Computed values

According to r2SCAN+rVV10, Fe7Al2 [P-3m1] (+1.2% biaxial strain in the (0001) plane) has a total magnetic moment per atom of 1.9 Bohr magnetons per atom.
At the r2SCAN+rVV10 level, MgCdCo<sub>2</sub>O<sub>4</sub> [R3m] (remark: not the ground state) shows a total magnetic moment per atom of 0.8 Bohr magnetons per atom.
At the DFT-r2SCAN level, NbRuFe<sub>4</sub> [F-43m] shows a total magnetic moment per atom of 1.9 Bohr magnetons per atom.
According to DFT-PBEsol, NbVCl<sub>6</sub> [I4/mmm] (remark: not the ground state) has a total magnetic moment per atom of 0.0 Bohr magnetons per atom.
According to DFT-HSE06, Rb<sub>2</sub>MnI<sub>4</sub> [I4/mmm] ((001)-plane biaxial strain: -2.25%, cell clamped out of plane) has a total magnetic moment per atom of 0.0 Bohr magnetons per atom.
At the DFT (LDA) level, MoCo<sub>4</sub> [I4/m] shows a total magnetic moment per atom of 0.6 Bohr magnetons per atom.
According to DFT-r2SCAN, NbAgCo<sub>3</sub>Ni [R3m] (biaxial ε<sub>∥</sub> = +1.5%, (0001) plane) has a total magnetic moment per atom of 0.7 Bohr magnetons per atom.
According to HISS, YCuMnGe<sub>2</sub> [I-4m2] ([110] axis strained uniaxially by +0.75%) has a total magnetic moment per atom of 0.8 Bohr magnetons per atom.